Q: What does a mean-field microkinetic model on r2SCAN+rVV10//rev-vdW-DF2 (worse than guessing on published processes) give for CoSi thermal ALD (Co(acac)2 → SiH2Cl2) on Co/Si-terminated CoSi(100) (doses: 10 Pa for 2 s then 100 Pa for 10 s, with 5 s purges, acac: acetylacetonate) (remark: this model missed its lab check; growth from the precursor alone may be false; the model has no sink for the precursor's carbon, so any that stays limits growth; some by-products' volatility is assumed; the precursor may be bound too weakly, as this method favours another spin; the slab's lower magnetic state isn't used; no growth of CoSi, with solid SiO2 favoured; that may be false, as this functional puts deposition too far uphill)?
A: The net Co GPC at 100 °C is 0.00 atoms/nm², the net Si GPC at 100 °C is 0.00 atoms/nm², the net Co GPC at 200 °C is 0.00 atoms/nm² and the net Si GPC at 200 °C is 0.00 atoms/nm².

Task: estimate the a mean-field microkinetic model on RPBE//rev-vdW-DF2 (worse than guessing on published processes) result for thermal ALD of Co on Co(0001) from Co2(CO)8, then HCHO (doses: 10 Pa for 2 s then 100 Pa for 10 s, with 5 s purges) (remark: this model missed its lab check; the model has no sink for the precursor's carbon, so any that stays limits growth; saturation is unsure, as dense layers rebuild the surface; unlimited, CVD-like growth from an endless supply of gas, with solid C favoured).
Answer: net Co GPC at 100 °C 2300 atoms/nm², net Co GPC at 200 °C 100000 atoms/nm², net Co GPC at 300 °C 170000 atoms/nm² and net Co GPC at 400 °C 130000 atoms/nm²

Q: What does a mean-field microkinetic model on rev-vdW-DF2 (worse than guessing on published processes) give for thermal ALD of CoSi2 on Si-terminated CoSi2(111) from Co(iPr-amd)2, then SiH4, then H2 (doses: 10 Pa for 2 s then 100 Pa for 10 s then 100 Pa for 10 s, with 5 s purges, iPr-amd: N,N'-diisopropylacetamidinate) (remark: this model missed its lab check; growth from the precursor alone may be false; the precursor already loosens a ligand as it lands; the model has no sink for the precursor's carbon, so any that stays limits growth; saturation is unsure, as dense layers rebuild the surface; self-limited growth, with solid Si3N4 favoured; the amount may depend on the film's assumed reach; growth that counts as self-limited may still rise with the dose)?
A: The net Co GPC at 400 °C is 23 atoms/nm² and the net Si GPC at 400 °C is 46 atoms/nm².